DFT results

| compound | space group | system | theory | remark | result |
|---|---|---|---|---|---|
| Si2N2O | Cmc21 | +1.5% biaxial strain in the (001) plane | DFT (PBEsol) | without LO-TO splitting | ω_max(Γ) 1031 cm⁻¹ |
| LuScSe2 | R-3m | - | r2SCAN meta-GGA | - | formation energy -1.80 eV/atom |
| AgCuIn2Te4 | I-4 | - | PET-OMat-S+D3(BJ) (machine-learned potential) | without LO-TO splitting | ω_max(Γ) 173 cm⁻¹ |
| BeMg3S2Se2 | R3m | - | r2SCAN+rVV10 | - | calculated lowest direct bandgap 3.360 eV |